First-principles data

LDA gives NiYB2 [Amm2, no. 38] a lowest zone-center optical phonon frequency (negative if imaginary) of 148.7 1/cm. SevenNet-0 (machine-learned potential) predicts that Zn5S2SeTe2 [Cm, no. 8] (+2% isotropic strain within the (001) plane) has a lowest zone-center optical phonon frequency (negative if imaginary) of 42.79 1/cm. HSE06+D3 predicts that Sb2S2Se [R-3m, no. 166] has a lowest zone-center optical phonon frequency (negative if imaginary) of 54.63 1/cm. r2SCAN predicts that Cd2Sn2As2BiSb [C2, no. 5] has a lowest zone-center optical phonon frequency (negative if imaginary) of 33.93 1/cm. r2SCAN gives Sn3HfO8 [Pm, no. 6] (at the lattice parameters of HfTi3O8) a lowest zone-center optical phonon frequency (negative if imaginary) of 48.70 1/cm, a mean high-frequency relative permittivity of 3.123 and a long-wavelength index of refraction (isotropic average) of 1.767. PET-MAD-S 1.6 (machine-learned potential) gives ZnCsSb [P63/mmc, no. 194] a lowest zone-center optical phonon frequency (negative if imaginary) of 37.11 1/cm, a κ_l,avg (300 K) of 2.834 W/(m·K), a lattice thermal conductivity perpendicular to the c axis at 300 K of 3.565 W/(m·K), a κ_L along the c axis at 300 K of 1.371 W/(m·K) and an isotopically pure lattice thermal conductivity κ_pure at 300 K, averaged over x, y and z of 2.883 W/(m·K). PBEsol gives InCuHfSe3 [Cmcm] a lowest zone-center optical phonon frequency (negative if imaginary) of 33.63 1/cm, a κ_l,avg (300 K) of 0.882 W/(m·K) and an isotopically pure lattice thermal conductivity κ_pure at 300 K, averaged over x, y and z of 0.891 W/(m·K). PBEsol predicts that AlGa2InSb4 [P3m1, no. 156] has a lowest zone-center optical phonon frequency (negative if imaginary) of 29.73 1/cm, a κ_l,avg (300 K) of 11.60 W/(m·K), a lattice thermal conductivity perpendicular to the c axis at 300 K of 12.95 W/(m·K) and an isotopically pure lattice thermal conductivity κ_pure at 300 K, averaged over x, y and z of 11.73 W/(m·K).